Simulation summary

Q: What does r2SCAN give for Ca2TiRh4As3 (space group P-4m2, No. 115)?
A: The ε_2 at 0.5 eV excluding the intraband (Drude) term is 56, the ε_2 at 0.75 eV excluding the intraband (Drude) term is 27, the ε_2 at 1 eV excluding the intraband (Drude) term is 19, the ε_2 at 1.25 eV excluding the intraband (Drude) term is 24, the ε_2 at 1.5 eV excluding the intraband (Drude) term is 14 and the ε_2 at 2 eV excluding the intraband (Drude) term is 18.

Task: estimate the r2SCAN result for Ta4Mo5 (space group I4/mmm).
Answer: ε_2 at 3 eV excluding the intraband (Drude) term 21 and ε_2 at 5 eV excluding the intraband (Drude) term 19

Task: estimate the r2SCAN result for Ca8RhIn2 (space group C2/m, No. 12).
Answer: ε_2 at 3 eV excluding the intraband (Drude) term 6.0 and ε_2 at 5 eV excluding the intraband (Drude) term 3.6

Q: What does r2SCAN give for Ti4CuZn (space group P4/mmm, No. 123)?
A: The ε_2 at 3 eV excluding the intraband (Drude) term is 12 and the ε_2 at 5 eV excluding the intraband (Drude) term is 5.9.

Task: estimate the r2SCAN result for Ca2TiIr4Si3 (space group P-4m2, No. 115).
Answer: ε_2 at 3 eV excluding the intraband (Drude) term 17 and ε_2 at 5 eV excluding the intraband (Drude) term 8.8

Q: What does r2SCAN give for Sr2AuAl3 (space group Fmmm, No. 69)?
A: The ε_2 at 0.5 eV excluding the intraband (Drude) term is 78, the ε_2 at 0.75 eV excluding the intraband (Drude) term is 47, the ε_2 at 1 eV excluding the intraband (Drude) term is 33, the ε_2 at 1.25 eV excluding the intraband (Drude) term is 27, the ε_2 at 1.5 eV excluding the intraband (Drude) term is 15 and the ε_2 at 2 eV excluding the intraband (Drude) term is 5.2.

Q: What does r2SCAN give for Sc3Co2Pt (space group P4/mmm, No. 123)?
A: The ε_2 at 0.5 eV excluding the intraband (Drude) term is 16, the ε_2 at 0.75 eV excluding the intraband (Drude) term is 18, the ε_2 at 1 eV excluding the intraband (Drude) term is 19, the ε_2 at 1.25 eV excluding the intraband (Drude) term is 18, the ε_2 at 1.5 eV excluding the intraband (Drude) term is 15 and the ε_2 at 2 eV excluding the intraband (Drude) term is 15.

Q: What does r2SCAN give for YCo2Al10 (space group Cmcm)?
A: The ε_2 at 3 eV excluding the intraband (Drude) term is 23 and the ε_2 at 5 eV excluding the intraband (Drude) term is 8.7.